Calculations on Nb3V3SnGe [Pmm2, no. 25] (-0.8% uniaxial strain along [010]) with PET-OMat-S (machine-learned potential) yield a volume of 16.5 Å³ per atom.